CaScAgSn (F-43m) by DFT-r2SCAN => bare intraband plasma frequency ħω_p 3.46 eV, lowest plasmon frequency 11.75 eV, absorptance averaged over the solar spectrum in the opaque limit 49 %, fraction of daylight transmitted by a 10-nm-thick film 35 %, mean imaginary dielectric constant ε₂ due to interband transitions at wavelengths of 800 to 2500 nm 23
lanthanum cobalt rhodium arsenide (LaCoRhAs<sub>2</sub>) (P4/nmm) by DFT-r2SCAN => bare intraband plasma frequency ħω_p 4.00 eV, smallest principal Drude plasma energy ħω_p 2.66 eV, lowest plasmon frequency 16.38 eV, absorptance averaged over the solar spectrum in the opaque limit 48 %, fraction of daylight transmitted by a 10-nm-thick film 36 %, width of the hyperbolic region 0.00 eV
Mn3Al (I4/mmm) by DFT-r2SCAN => bare intraband plasma frequency ħω_p 3.34 eV, smallest principal Drude plasma energy ħω_p 3.08 eV, absorptance averaged over the solar spectrum in the opaque limit 45 %, fraction of daylight transmitted by a 10-nm-thick film 24 %, mean imaginary dielectric constant ε₂ due to interband transitions at wavelengths of 800 to 2500 nm 34
strontium calcium copper germanide (SrCa<sub>2</sub>Cu<sub>2</sub>Ge<sub>2</sub>) (R-3m) by DFT-r2SCAN => bare intraband plasma frequency ħω_p 2.11 eV, smallest principal Drude plasma energy ħω_p 1.77 eV, lowest plasmon frequency 12.38 eV, absorptance averaged over the solar spectrum in the opaque limit 58 %, fraction of daylight transmitted by a 10-nm-thick film 18 %, width of the hyperbolic region 0.00 eV
lanthanum rhodium germanide (La<sub>3</sub>Rh<sub>2</sub>Ge<sub>3</sub>) (Cmcm) by DFT-r2SCAN => bare intraband plasma frequency ħω_p 2.54 eV, smallest principal Drude plasma energy ħω_p 1.72 eV, lowest plasmon frequency 14.04 eV, absorptance averaged over the solar spectrum in the opaque limit 47 %, fraction of daylight transmitted by a 10-nm-thick film 28 %, width of the hyperbolic region 0.00 eV
Au-Sn-Bi compound Au<sub>2</sub>SnBi (R3m) by r²SCAN+rVV10 => bare intraband plasma frequency ħω_p 7.16 eV, smallest principal Drude plasma energy ħω_p 6.83 eV, lowest plasmon frequency 10.41 eV, LSPR quality factor −ε′/ε″ (λ = 633 nm) 0.95, absorptance averaged over the solar spectrum in the opaque limit 23 %, fraction of daylight transmitted by a 10-nm-thick film 16 %
calcium nickel gallium phosphide (Ca<sub>2</sub>Ni<sub>4</sub>GaP<sub>3</sub>) (P-4m2) by DFT-r2SCAN => bare intraband plasma frequency ħω_p 4.61 eV, smallest principal Drude plasma energy ħω_p 4.25 eV, lowest plasmon frequency 17.09 eV, LSPR quality factor −ε′/ε″ (λ = 633 nm) 0.34, absorptance averaged over the solar spectrum in the opaque limit 42 %, fraction of daylight transmitted by a 10-nm-thick film 41 %
Ba-Ag-Zn-In compound Ba<sub>2</sub>AgZn<sub>4</sub>In<sub>3</sub> (P-4m2) by DFT-r2SCAN => bare intraband plasma frequency ħω_p 4.14 eV, smallest principal Drude plasma energy ħω_p 3.20 eV, lowest plasmon frequency 10.23 eV, LSPR quality factor −ε′/ε″ (λ = 633 nm) 0.40, absorptance averaged over the solar spectrum in the opaque limit 37 %, fraction of daylight transmitted by a 10-nm-thick film 26 %